## amorphous SiO2 surface with an OH density of 4.1 nm⁻², reaction O-H* + HfCp2Cl2 → O-Hf(C5H5)2Cl* + HCl (HfCp2Cl2 = dichlorobis(cyclopentadienyl)hafnium) at a full inhibitor layer of (dimethylamino)trimethylsilane (bound by SiMe3(NMe2) + H* → SiC3H9* + C2H7N; 2.8 per nm²), 1.45 nm² cell
optB88-vdW//r²SCAN+rVV10 results
remark: not checked against measurements; one patch of a glass that a learned potential made; the slab has a lower form
reaction energy to the adsorbed products, relative to the separated reactants: 2.06 eV
reaction energy to the fully separated products, referenced to the separated reactants: 1.98 eV

## bare Ru(0001) surface, reaction HfCl4 → HfCl3* + Cl* at a full inhibitor layer of methanethiol (bound by MeSH → CH3S* + ½ H2; 6.3 per nm²), less one molecule per cell,, 1.57 nm² cell
rev-vdW-DF2//r²SCAN+rVV10 results
remark: not checked against measurements; the inhibitors move aside, over an unknown barrier
reaction energy to the adsorbed products, relative to the separated reactants: -1.40 eV

## the reaction H2* → 2 H* on Al/Ni-terminated NiAl(110) precovered with 8.5 Cl per nm², 0.94 nm² cell
r²SCAN+rVV10//rev-vdW-DF2 results
remark: not checked against measurements
ΔE of reaction with adsorbates at infinite separation: 0.43 eV

## reaction MoH2Cp2* + H* → MoHCp2* + H2* on Mo(321)
r²SCAN+rVV10//rev-vdW-DF2 results
remark: this method puts whole depositions too far uphill
ΔE of reaction with adsorbates at infinite separation: -0.01 eV

## the reaction C2H4* → 2 CH2* on Si-terminated tetragonal MoSi2(112)
optB88-vdW//rev-vdW-DF2 results
remark: not checked against measurements
ΔE of reaction with adsorbates at infinite separation: 0.15 eV

## bare W(110) surface, reaction HfCp2Me2 → Hf(C5H5)2Me* + Me* (HfCp2Me2 = bis(cyclopentadienyl)dimethylhafnium) at a full inhibitor layer of pyridine (bound by pyridine → C5H4N* + ½ H2; 4.7 per nm²), less one molecule per cell,, 1.48 nm² cell
r²SCAN+rVV10 results
remark: not checked against measurements; a product has no bond to the surface, and might desorb
reaction energy to the adsorbed products, relative to the separated reactants: 0.06 eV

## SiBr* ⟶ Br* + Si* dissociation on the Si-terminated (110) facet of Mo3Si
RPBE//rev-vdW-DF2 results
remark: not checked against measurements
ΔE of reaction with adsorbates at infinite separation: 0.01 eV

## the reaction Me-amd* + HI* → HMe-amd* + I* on Rh(111), HMe-amd: N,N'-dimethylacetamidine, Me-amd: N,N'-dimethylacetamidinate
rev-vdW-DF2 results
remark: not checked against measurements
ΔE of reaction with adsorbates at infinite separation: -1.98 eV